Calculated properties

ZrNbN2 (No. 123) by SevenNet-0 (machine-learned potential) => energy of mixing from ZrN and NbN in the Fm-3m structure -14.03 meV/atom